Relaxed structures from a DFT study of these cases:
- bis(ethylcyclopentadienyl)ruthenium adsorbed on a full inhibitor layer of bis(dimethylamino)dimethylsilane (bound by SiMe2(NMe2)2 + H* → SiC4H12N* + C2H7N; 2.0 per nm²) on amorphous MoO3 with 4.1 OH per nm² (a model of molybdenum's native oxide)
- the reaction Ru(EtCp)2 → C14H17Ru* + H* (by C-H scission; Ru(EtCp)2 = bis(ethylcyclopentadienyl)ruthenium) at a full inhibitor layer of bis(dimethylamino)dimethylsilane (bound by SiMe2(NMe2)2 + H* → SiC4H12N* + C2H7N; 2.0 per nm²) on amorphous MoO3 with 4.1 OH per nm² (a model of molybdenum's native oxide)
- the reaction O-[C4H12NSi]* + Ru(EtCp)2 → O-Ru(EtCp)* + [C4H12NSi]EtCp (Ru(EtCp)2 = bis(ethylcyclopentadienyl)ruthenium) at a full inhibitor layer of bis(dimethylamino)dimethylsilane (bound by SiMe2(NMe2)2 + H* → SiC4H12N* + C2H7N; 2.0 per nm²) on amorphous MoO3 with 4.1 OH per nm² (a model of molybdenum's native oxide)
- the reaction O-H* + Ru(EtCp)2 → O-Ru(EtCp)* + EtCpH (Ru(EtCp)2 = bis(ethylcyclopentadienyl)ruthenium) at a full inhibitor layer of bis(dimethylamino)dimethylsilane (bound by SiMe2(NMe2)2 + H* → SiC4H12N* + C2H7N; 2.0 per nm²) on amorphous MoO3 with 4.1 OH per nm² (a model of molybdenum's native oxide)
- bis(ethylcyclopentadienyl)ruthenium adsorbed on a full inhibitor layer of bis(dimethylamino)dimethylsilane (bound by SiMe2(NMe2)2 + H* → SiC4H12N* + C2H7N; 2.0 per nm²), less one molecule per cell, on amorphous MoO3 with 4.1 OH per nm² (a model of molybdenum's native oxide)
- the reaction Ru(EtCp)2 → C14H17Ru* + H* (by C-H scission; Ru(EtCp)2 = bis(ethylcyclopentadienyl)ruthenium) at a full inhibitor layer of bis(dimethylamino)dimethylsilane (bound by SiMe2(NMe2)2 + H* → SiC4H12N* + C2H7N; 2.0 per nm²), less one molecule per cell, on amorphous MoO3 with 4.1 OH per nm² (a model of molybdenum's native oxide)
- the reaction O-H* + Ru(EtCp)2 → O-Ru(EtCp)* + EtCpH (Ru(EtCp)2 = bis(ethylcyclopentadienyl)ruthenium) at a full inhibitor layer of bis(dimethylamino)dimethylsilane (bound by SiMe2(NMe2)2 + H* → SiC4H12N* + C2H7N; 2.0 per nm²), less one molecule per cell, on amorphous MoO3 with 4.1 OH per nm² (a model of molybdenum's native oxide)
- the reaction O-[C4H12NSi]* + Ru(EtCp)2 → O-Ru(EtCp)* + [C4H12NSi]EtCp (Ru(EtCp)2 = bis(ethylcyclopentadienyl)ruthenium) at a full inhibitor layer of bis(dimethylamino)dimethylsilane (bound by SiMe2(NMe2)2 + H* → SiC4H12N* + C2H7N; 2.0 per nm²), less one molecule per cell, on amorphous MoO3 with 4.1 OH per nm² (a model of molybdenum's native oxide)

They can include metastable forms and reference structures, such as a clean host or a free molecule. Learned potentials proposed many of the starting structures, and made any amorphous part.

A slab (C15H36Mo24N2O75RuSi2), relaxed in r2SCAN+rVV10 with the first 43 atoms held:
155
Lattice="13 0 0 -6.5 11.2583 0 0 0 32.5" pbc="T T F"
O -2.151 4.494 6
O -0.95 9.185 7.229
O 8.567 1.091 7.396
Mo -2.117 4.834 7.626
O -1.539 6.527 7.747
O 6.435 5.624 7.984
O 9.152 5.327 8.115
O -0.499 4.087 8.322
O 10.257 3.019 8.43
O 5.813 8.746 8.506
O 2.169 2.164 8.592
O 3.189 4.625 8.637
Mo -1.074 8.255 8.609
O 0.763 7.199 8.722
Mo 8.963 1.84 8.828
O 2.924 8.847 8.979
O 7.749 3.328 9.081
Mo 7.602 5.463 9.164
O -2.623 8.65 9.317
O 4.824 2.537 9.488
Mo 2.947 3.269 9.6
O 0.022 9.267 9.84
O 9.829 0.616 9.915
O -0.38 1.605 9.937
O 7.693 7.056 9.885
Mo 1.635 8.255 9.87
Mo -0.291 3.282 9.985
O -5.095 9.765 10.029
O 7.378 1.193 10.089
Mo 6.277 8.704 10.109
O -2.503 11.09 10.23
Mo 6.331 2.698 10.397
O 1.331 3.843 10.587
O 6.424 4.612 10.554
O -1.199 6.78 10.633
O 5.244 7.024 10.683
O 5.21 9.742 10.908
Mo -3.538 9.984 10.949
O 9.081 5.018 10.977
O -1.529 3.874 11.064
O 2.178 7.141 11.236
O 3.85 4.557 11.278
O 2.118 9.838 11.312
O 3.035 2.059 11.457
Mo 9.021 0.257 11.617
O 9.058 2.461 11.721
Mo 4.918 5.75 11.884
O 5.952 2.419 12.048
O -2.663 8.631 12
Mo 9.627 4.055 12.319
Mo -1.496 7.236 12.251
O 7.302 8.31 12.317
O -4.094 10.909 12.349
O 10.325 0.215 12.655
O 7.53 0.521 12.825
O 0.172 7.687 12.786
O 0.836 2.076 13.028
O 6.111 5.073 13.037
O -2.179 5.788 12.961
Mo 2.712 1.694 13.125
O 3.925 6.671 13.09
Mo 1.986 7.018 13.209
O 11.06 3.143 13.535
O 4.539 0.722 13.618
O 8.542 4.393 13.64
O 1.502 5.525 13.813
Mo 6.264 1.185 13.947
O 3.319 3.052 13.917
Mo 7.232 8.39 14.05
Mo -0.548 2.307 14.266
O -1.795 8.088 14.482
O 2.172 8.13 14.511
O 5.863 9.398 14.534
O 6.473 2.851 14.621
O 7.082 6.759 14.698
O -4.28 9.024 14.814
O 2.103 0.747 14.903
O 11.939 0.768 14.928
H 2.84 9.475 14.927
Mo 6.582 4.778 14.96
H -2.269 10.867 14.975
O 3.339 10.301 15.212
O 6.592 0.219 15.296
O 5.064 5.232 15.464
O 0.019 3.239 15.554
O -2.479 10.498 15.863
Mo -2.542 8.448 15.971
Mo 4.899 10.333 16.144
H 4.454 2.666 16.35
O 7.688 5.033 16.427
O -3.365 6.899 16.414
H 0.762 6.352 16.47
Mo -4.397 11.126 16.461
O -6.109 10.69 16.675
H 1.943 8.514 16.838
H -0.64 5.415 17.014
O 4.87 8.864 16.953
H 3.446 4.998 17.136
O -1.183 8.429 17.149
H 1.241 10.095 17.168
H 6.337 0.974 17.301
C 4.945 2.72 17.312
C 0.351 5.785 17.309
O -3.86 9.393 17.406
O 10.956 0.252 17.469
H 0.985 4.909 17.462
O 2.43 1.035 17.632
C 1.491 9.13 17.616
Ru 6.822 3.79 17.695
C 5.934 1.831 17.818
H -4.603 8.876 17.783
Mo 8.791 6.229 18.098
C 3.729 4.854 18.179
H 0.347 2.051 18.308
H -1.117 3.026 18.282
C 4.74 3.766 18.263
H 5.042 6.577 18.313
Si 0.023 8.275 18.338
O 7.51 7.343 18.381
H 2.25 9.289 18.387
N 0.291 6.6 18.516
H 2.835 4.468 18.688
O 8.415 4.57 18.716
H 3.353 6.907 18.703
C -0.578 2.262 18.847
C 4.155 6.175 18.805
Si 11.344 0.773 19.032
C 6.312 2.28 19.124
O -2.929 6.718 19.103
H 9.249 2.014 19.156
C 5.6 3.481 19.388
H 8.98 0.333 19.643
H -0.98 5.287 19.588
H -5.526 9.838 19.612
C 9.668 1.178 19.723
C -0.041 5.839 19.702
H -0.832 10.137 19.658
H 1.058 0.343 19.761
H 7.064 1.831 19.752
H -0.321 2.682 19.823
H 5.315 8.715 19.75
H 0.757 5.116 19.914
H 4.374 6.066 19.87
C -0.618 9.086 19.872
N 5.619 10.798 19.914
H 3.86 9.658 20.106
C -5.949 10.71 20.125
H -1.541 8.611 20.208
H 5.718 4.11 20.257
C 4.931 9.579 20.304
H -0.144 6.496 20.566
H 0.115 9.053 20.681
H 9.732 1.478 20.771
H -5.725 10.598 21.194
H 5.061 9.385 21.376

A slab (C8H28Mo24N2O75Si2), relaxed in r2SCAN+rVV10 with the first 43 atoms held:
139
Lattice="13 0 0 -6.5 11.2583 0 0 0 30" pbc="T T F"
O -2.151 4.494 6
O -0.95 9.185 7.229
O 8.567 1.091 7.396
Mo -2.117 4.834 7.626
O -1.539 6.527 7.747
O 6.435 5.624 7.984
O 9.152 5.327 8.115
O -0.499 4.087 8.322
O 10.257 3.019 8.43
O 5.813 8.746 8.506
O 2.169 2.164 8.592
O 3.189 4.625 8.637
Mo -1.074 8.255 8.609
O 0.763 7.199 8.722
Mo 8.963 1.84 8.828
O 2.924 8.847 8.979
O 7.749 3.328 9.081
Mo 7.602 5.463 9.164
O -2.623 8.65 9.317
O 4.824 2.537 9.488
Mo 2.947 3.269 9.6
O 0.022 9.267 9.84
O 9.829 0.616 9.915
O -0.38 1.605 9.937
O 7.693 7.056 9.885
Mo 1.635 8.255 9.87
Mo -0.291 3.282 9.985
O -5.095 9.765 10.029
O 7.378 1.193 10.089
Mo 6.277 8.704 10.109
O -2.503 11.09 10.23
Mo 6.331 2.698 10.397
O 1.331 3.843 10.587
O 6.424 4.612 10.554
O -1.199 6.78 10.633
O 5.244 7.024 10.683
O 5.21 9.742 10.908
Mo -3.538 9.984 10.949
O 9.081 5.018 10.977
O -1.529 3.874 11.064
O 2.178 7.141 11.236
O 3.85 4.557 11.278
O 2.118 9.838 11.312
O 3.028 2.056 11.47
Mo 9.031 0.253 11.622
O 9.067 2.448 11.709
Mo 4.896 5.767 11.883
O -2.726 8.577 11.96
O 5.977 2.442 12.058
Mo 9.65 4.042 12.298
Mo -1.513 7.234 12.256
O 7.208 8.258 12.343
O -4.084 10.902 12.354
O 10.327 0.196 12.668
O 0.172 7.727 12.749
O 7.539 0.503 12.847
O -2.152 5.758 12.945
O 0.88 2.104 13.116
O 6.106 5.093 13.064
O 3.919 6.682 13.078
Mo 2.745 1.693 13.152
Mo 1.954 7.097 13.207
O 11.063 3.11 13.522
O 4.592 0.702 13.588
O 8.561 4.398 13.609
O 3.391 3.05 13.907
O 1.508 5.626 13.892
Mo 6.288 1.173 13.974
Mo 7.173 8.362 14.078
Mo -0.538 2.342 14.319
O -1.794 8.082 14.355
O 2.216 8.263 14.441
O 6.553 2.871 14.632
O 5.814 9.356 14.582
O 7.041 6.714 14.775
O -4.331 9.014 14.762
O 2.218 0.712 14.933
Mo 6.673 4.756 14.884
O 12.004 0.796 14.993
H 2.936 9.557 14.959
H -2.178 10.717 14.957
O 3.403 10.358 15.339
O 6.598 0.266 15.352
O -0.041 3.328 15.595
O 5.21 4.949 15.65
O -2.403 10.341 15.829
Mo -2.505 8.254 15.917
O -3.388 6.784 16.161
O 7.85 4.721 16.305
Mo 4.973 10.376 16.265
H 2.171 5.917 16.43
Mo -4.286 10.99 16.432
O -6.025 10.604 16.645
H 1.359 9.646 16.802
H 2.59 7.572 16.904
O -1.115 8.007 17.057
O 4.913 8.926 17.11
C 2.316 6.59 17.282
O -3.758 9.2 17.34
O 11.062 0.325 17.557
H -1.932 5.863 17.64
O 2.56 0.814 17.666
H -4.429 8.599 17.728
H 0.519 4.655 17.806
Mo 8.641 5.491 17.866
H 3.157 6.208 17.872
C 1.093 9.578 17.857
N 1.119 6.66 18.11
H 0.496 10.462 18.09
O -2.508 5.305 18.184
Si 0.139 8.04 18.229
O 7.965 6.998 18.309
H 2.015 9.61 18.443
C 0.743 5.352 18.622
H 0.471 1.77 18.667
H -0.88 2.901 18.661
O 8.1 4.404 19.031
Si 11.299 0.687 19.21
C -0.448 2.046 19.187
H 1.568 4.923 19.203
H 9.342 2.155 19.325
H -0.13 5.416 19.271
H 6.821 9.22 19.308
H 8.851 0.488 19.586
H -5.625 10.887 19.577
C 9.63 1.219 19.808
C -0.815 8.081 19.819
H -1.458 8.964 19.834
H -1.459 7.207 19.938
H 4.456 8.637 19.91
C 6.724 10.1 19.958
N 5.347 10.556 20.03
H -0.189 2.363 20.199
C 4.454 9.531 20.545
H 3.433 9.906 20.61
H -0.146 8.129 20.68
H 9.64 1.393 20.886
H 7.083 9.816 20.954
H 4.765 9.23 21.552

A slab (C8H28Mo24N2O75Si2), relaxed in r2SCAN+rVV10 with the first 43 atoms held:
139
Lattice="13 0 0 -6.5 11.2583 0 0 0 30" pbc="T T F"
O -2.151 4.494 6
O -0.95 9.185 7.229
O 8.567 1.091 7.396
Mo -2.117 4.834 7.626
O -1.539 6.527 7.747
O 6.435 5.624 7.984
O 9.152 5.327 8.115
O -0.499 4.087 8.322
O 10.257 3.019 8.43
O 5.813 8.746 8.506
O 2.169 2.164 8.592
O 3.189 4.625 8.637
Mo -1.074 8.255 8.609
O 0.763 7.199 8.722
Mo 8.963 1.84 8.828
O 2.924 8.847 8.979
O 7.749 3.328 9.081
Mo 7.602 5.463 9.164
O -2.623 8.65 9.317
O 4.824 2.537 9.488
Mo 2.947 3.269 9.6
O 0.022 9.267 9.84
O 9.829 0.616 9.915
O -0.38 1.605 9.937
O 7.693 7.056 9.885
Mo 1.635 8.255 9.87
Mo -0.291 3.282 9.985
O -5.095 9.765 10.029
O 7.378 1.193 10.089
Mo 6.277 8.704 10.109
O -2.503 11.09 10.23
Mo 6.331 2.698 10.397
O 1.331 3.843 10.587
O 6.424 4.612 10.554
O -1.199 6.78 10.633
O 5.244 7.024 10.683
O 5.21 9.742 10.908
Mo -3.538 9.984 10.949
O 9.081 5.018 10.977
O -1.529 3.874 11.064
O 2.178 7.141 11.236
O 3.85 4.557 11.278
O 2.118 9.838 11.312
O 3.031 2.053 11.448
Mo 9.027 0.255 11.624
O 9.059 2.448 11.671
Mo 4.894 5.771 11.885
O -2.662 8.621 12.028
O 5.97 2.454 12.058
Mo 9.649 4.023 12.286
Mo -1.497 7.238 12.251
O 7.261 8.28 12.283
O -4.079 10.907 12.341
O 10.324 0.209 12.673
O 7.545 0.541 12.841
O 0.152 7.749 12.771
O 0.826 1.989 13.031
O 6.127 5.153 13.039
O -2.158 5.778 12.997
Mo 2.715 1.704 13.125
O 3.908 6.689 13.093
Mo 1.974 7.086 13.215
O 11.047 3.059 13.495
O 4.579 0.765 13.606
O 8.561 4.361 13.603
O 3.275 3.098 13.878
O 1.471 5.616 13.859
Mo 6.294 1.235 13.967
Mo 7.201 8.376 14.022
Mo -0.55 2.269 14.278
O 2.173 8.228 14.479
O 5.768 9.284 14.501
O 6.508 2.919 14.624
O -1.736 8.064 14.633
O 7.254 6.692 14.748
O -4.422 9.212 14.652
O 2.17 0.751 14.914
Mo 6.686 4.823 14.906
H -2.144 10.876 14.875
H -2.356 5.358 14.954
H 2.934 9.535 15.006
O 11.989 0.799 15.113
O 6.618 0.316 15.337
O 0.057 3.333 15.434
O 3.436 10.312 15.377
O 5.185 5.062 15.59
O -2.636 4.951 15.79
O -2.336 10.513 15.769
H 9.591 2.35 16.263
H 2.148 5.889 16.293
Mo -1.888 8.591 16.252
Mo 5.032 10.19 16.278
O 7.757 4.68 16.367
Mo -4.29 10.954 16.351
O -5.997 10.431 16.595
H 8.57 1.041 16.861
O 4.952 8.666 16.964
O -0.271 8.878 16.973
O -2.252 7.07 17.098
H 2.95 7.277 17.055
C 9.148 1.917 17.165
Mo 9.262 5.653 17.155
C 2.378 6.372 17.248
O -3.55 9.227 17.246
H 0.014 5.042 17.259
H 2.363 9.677 17.432
H -0.621 2.758 17.543
O 8.266 7.034 17.521
H -4.168 8.451 17.462
O 2.491 0.745 17.627
H 8.459 2.651 17.581
O 4.608 11.249 17.688
H 3.011 5.686 17.822
N 1.159 6.663 17.992
C 0.356 5.469 18.207
Si 0.627 8.232 18.324
Si 10.473 1.418 18.358
C 1.997 9.452 18.432
C -1.026 2.48 18.517
O 9.61 4.839 18.591
H 0.955 4.706 18.717
H -0.516 5.689 18.821
H 1.624 10.386 18.851
H 2.836 9.112 19.041
H -0.237 1.954 19.061
H -1.274 3.391 19.062
H 7.822 1.581 19.468
H -1.452 7.647 19.575
C -0.58 8.283 19.731
N 9.806 1.035 19.882
H -0.937 9.307 19.869
C 8.444 1.269 20.305
H 11.659 0.33 20.579
H 8.004 0.358 20.735
H -0.096 7.969 20.659
C 10.649 0.523 20.943
H 8.393 2.05 21.074
H 3.752 10.835 21.334
H 10.718 1.228 21.782

A slab (C22H46Mo24N2O75RuSi2), relaxed in r2SCAN+rVV10 with the first 43 atoms held:
172
Lattice="13 0 0 -6.5 11.2583 0 0 0 32.5" pbc="T T F"
O -2.151 4.494 6
O -0.95 9.185 7.229
O 8.567 1.091 7.396
Mo -2.117 4.834 7.626
O -1.539 6.527 7.747
O 6.435 5.624 7.984
O 9.152 5.327 8.115
O -0.499 4.087 8.322
O 10.257 3.019 8.43
O 5.813 8.746 8.506
O 2.169 2.164 8.592
O 3.189 4.625 8.637
Mo -1.074 8.255 8.609
O 0.763 7.199 8.722
Mo 8.963 1.84 8.828
O 2.924 8.847 8.979
O 7.749 3.328 9.081
Mo 7.602 5.463 9.164
O -2.623 8.65 9.317
O 4.824 2.537 9.488
Mo 2.947 3.269 9.6
O 0.022 9.267 9.84
O 9.829 0.616 9.915
O -0.38 1.605 9.937
O 7.693 7.056 9.885
Mo 1.635 8.255 9.87
Mo -0.291 3.282 9.985
O -5.095 9.765 10.029
O 7.378 1.193 10.089
Mo 6.277 8.704 10.109
O -2.503 11.09 10.23
Mo 6.331 2.698 10.397
O 1.331 3.843 10.587
O 6.424 4.612 10.554
O -1.199 6.78 10.633
O 5.244 7.024 10.683
O 5.21 9.742 10.908
Mo -3.538 9.984 10.949
O 9.081 5.018 10.977
O -1.529 3.874 11.064
O 2.178 7.141 11.236
O 3.85 4.557 11.278
O 2.118 9.838 11.312
O 3.024 2.049 11.474
Mo 9.034 0.245 11.628
O 9.1 2.463 11.722
Mo 4.865 5.793 11.9
O -2.696 8.603 11.96
O 5.961 2.424 12.052
Mo 9.669 4.058 12.292
Mo -1.5 7.243 12.252
O 7.388 8.236 12.373
O -4.083 10.885 12.368
O 10.333 0.197 12.682
O 7.564 0.541 12.841
O 0.139 7.708 12.777
O 0.791 1.933 12.993
O 6.142 5.173 13.018
O -2.146 5.774 13.021
Mo 2.738 1.673 13.145
O 3.872 6.655 13.134
Mo 1.883 6.828 13.158
O 11.119 3.054 13.542
O 1.35 5.284 13.504
O 8.61 4.396 13.642
O 4.527 0.781 13.654
O 3.211 3.093 13.906
Mo 6.299 1.198 13.978
Mo 7.33 8.368 14.098
Mo -0.502 2.223 14.263
O -1.707 8.341 14.348
O 5.966 9.415 14.492
O 6.564 2.834 14.63
O 1.944 7.923 14.694
O -4.202 9.041 14.833
Mo 6.614 4.816 14.855
O 7.164 6.744 14.861
H 2.72 8.479 14.875
H -2.24 11.052 14.947
O 2.061 0.769 14.954
O 11.953 0.726 15.139
H -2.241 5.071 15.133
O 6.586 0.213 15.317
O 3.494 10.084 15.293
O 0.152 3.26 15.412
O 5.149 4.95 15.623
O -2.416 10.635 15.831
Mo -2.281 8.636 15.923
O -2.481 4.658 15.98
H 9.476 2.293 16.095
Mo 4.964 10.318 16.087
O -2.969 7.045 16.359
O 7.767 4.615 16.47
Mo -4.343 11.119 16.501
H 2.369 6.151 16.623
H 8.553 0.908 16.665
O -5.991 10.526 16.757
O -0.798 8.584 16.935
O 5.067 8.646 16.925
C 9.033 1.835 16.984
Mo 9.231 5.403 17.128
H 0.161 5.143 17.207
H 2.006 9.701 17.171
H 8.257 2.503 17.35
H -0.942 3.022 17.424
O -3.606 9.403 17.418
H 2.93 7.565 17.524
C 2.385 6.626 17.609
O 4.465 11.25 17.564
O 2.414 1.011 17.7
H 5.537 6.076 17.738
H 5.661 8.434 17.673
H -4.229 8.719 17.732
O 8.269 6.916 18.03
H 0.785 10.671 17.969
N 1.042 6.837 18.126
C 1.406 9.78 18.078
Si 10.348 1.441 18.227
C 0.289 5.595 18.198
Si 0.27 8.344 18.238
H 2.942 5.97 18.29
C -1.118 2.475 18.351
H -0.234 1.857 18.533
O 9.705 4.625 18.543
H -0.7 5.755 18.631
C 6.038 6.033 18.694
H 0.815 4.865 18.826
H 2.06 9.924 18.939
C 7.39 6.442 18.958
H 4.054 9.391 19.05
H 7.662 1.337 19.2
H -1.211 3.204 19.157
H 6.582 10.3 19.234
C -0.85 8.418 19.718
H -1.473 9.314 19.68
N 9.678 1.2 19.779
H -1.516 7.555 19.762
C 5.518 5.489 19.903
C 4.701 9.28 19.903
H 4.531 5.073 20.033
C 6.043 9.761 20.001
C 8.268 1.258 20.1
Ru 6.035 7.578 20.246
C 7.701 6.177 20.34
H -3.544 7.322 20.538
H 2.544 7.719 20.513
H 7.944 0.362 20.648
H -0.267 8.435 20.642
H 11.566 1.122 20.703
H 8.049 2.131 20.731
H 9.692 5.603 20.773
C 6.534 5.573 20.906
C 10.509 1.152 20.966
C 9.015 6.435 21
C 4.34 8.653 21.133
C 6.527 9.426 21.3
C 2.989 8.087 21.443
H 10.296 0.256 21.562
H 10.337 2.032 21.603
H -5.493 9.654 21.69
H 2.341 8.904 21.789
H 6.429 5.25 21.931
C 5.479 8.747 21.998
H 3.649 6.161 22.171
C 8.924 6.624 22.508
C 2.998 6.978 22.487
H 1.994 6.579 22.637
H 8.233 7.431 22.757
H -3.098 6.865 22.925
H 8.57 5.717 23.003
H 5.542 8.36 23.004
H 3.358 7.339 23.452

A slab (C8H28Mo24N2O75Si2), relaxed in r2SCAN+rVV10 with the first 43 atoms held:
139
Lattice="13 0 0 -6.5 11.2583 0 0 0 30" pbc="T T F"
O -2.151 4.494 6
O -0.95 9.185 7.229
O 8.567 1.091 7.396
Mo -2.117 4.834 7.626
O -1.539 6.527 7.747
O 6.435 5.624 7.984
O 9.152 5.327 8.115
O -0.499 4.087 8.322
O 10.257 3.019 8.43
O 5.813 8.746 8.506
O 2.169 2.164 8.592
O 3.189 4.625 8.637
Mo -1.074 8.255 8.609
O 0.763 7.199 8.722
Mo 8.963 1.84 8.828
O 2.924 8.847 8.979
O 7.749 3.328 9.081
Mo 7.602 5.463 9.164
O -2.623 8.65 9.317
O 4.824 2.537 9.488
Mo 2.947 3.269 9.6
O 0.022 9.267 9.84
O 9.829 0.616 9.915
O -0.38 1.605 9.937
O 7.693 7.056 9.885
Mo 1.635 8.255 9.87
Mo -0.291 3.282 9.985
O -5.095 9.765 10.029
O 7.378 1.193 10.089
Mo 6.277 8.704 10.109
O -2.503 11.09 10.23
Mo 6.331 2.698 10.397
O 1.331 3.843 10.587
O 6.424 4.612 10.554
O -1.199 6.78 10.633
O 5.244 7.024 10.683
O 5.21 9.742 10.908
Mo -3.538 9.984 10.949
O 9.081 5.018 10.977
O -1.529 3.874 11.064
O 2.178 7.141 11.236
O 3.85 4.557 11.278
O 2.118 9.838 11.312
O 2.995 2.06 11.466
Mo 9.034 0.254 11.625
O 9.069 2.442 11.7
Mo 4.892 5.77 11.884
O -2.696 8.595 11.987
O 6 2.468 12.064
Mo 9.648 4.038 12.297
Mo -1.511 7.228 12.259
O 7.284 8.244 12.324
O -4.109 10.895 12.342
O 10.327 0.193 12.674
O 0.171 7.735 12.749
O 7.552 0.515 12.877
O -2.158 5.745 12.933
Mo 2.73 1.687 13.15
O 6.108 5.096 13.054
O 3.915 6.683 13.08
O 0.854 2.025 13.168
Mo 1.95 7.098 13.208
O 4.599 0.756 13.437
O 11.049 3.089 13.523
O 8.551 4.382 13.603
Mo 6.245 1.188 13.931
O 3.351 3.056 13.905
O 1.5 5.626 13.885
Mo 7.257 8.361 14.057
Mo -0.568 2.323 14.351
O -1.762 7.962 14.442
O 2.216 8.259 14.446
O 5.923 9.413 14.516
O 6.513 2.869 14.631
O 7.061 6.725 14.768
O -4.233 8.984 14.75
O 2.371 0.658 14.942
Mo 6.66 4.76 14.879
H 2.984 9.505 15.011
O 11.966 0.808 15.088
O 6.419 0.24 15.335
O 3.474 10.286 15.402
O -0.051 3.346 15.59
O 5.199 4.981 15.643
H -1.527 10.69 15.686
Mo -2.515 8.146 15.981
O -2.285 10.206 16.076
O -3.457 6.708 16.201
O 7.827 4.681 16.294
Mo 5.076 10.266 16.27
H 2.174 5.854 16.406
Mo -4.181 10.948 16.444
H 1.199 9.493 16.565
O -5.933 10.595 16.607
H 2.645 7.494 16.89
O 5.09 8.74 16.967
O -1.182 7.805 17.181
C 2.35 6.515 17.263
O -3.845 9.099 17.344
H -4.597 8.541 17.633
C 1.045 9.506 17.644
O 11.203 0.078 17.69
O 2.632 0.781 17.678
H 0.49 4.637 17.776
H 3.189 6.105 17.835
Mo 8.484 5.513 17.901
H 0.451 10.394 17.874
H -2.112 6.088 17.979
N 1.169 6.611 18.11
H 2.022 9.617 18.122
O 7.702 6.992 18.236
Si 0.176 7.981 18.218
O -2.704 5.457 18.421
H 0.365 2.038 18.483
H -1.175 2.888 18.531
C 0.749 5.309 18.602
O 7.874 4.418 19.027
C -0.55 2.171 19.065
H 1.559 4.839 19.172
Si 11.615 0.536 19.277
H -0.117 5.395 19.26
H 8.426 1.585 19.474
H -5.794 10.543 19.451
H 9.818 2.658 19.668
H 5.847 9.447 19.677
C -0.634 8.136 19.88
H -1.31 8.994 19.88
C 6.221 10.446 19.912
H -0.279 2.606 20.03
C 9.302 1.802 20.099
H -1.224 7.256 20.143
N 10.192 0.658 20.205
H 2.143 10.478 20.337
H 0.113 8.287 20.662
H 3.738 9.922 20.874
C 3.065 10.78 20.852
H 6.351 10.52 20.994
H 8.938 2.096 21.089
H 2.797 11.028 21.886
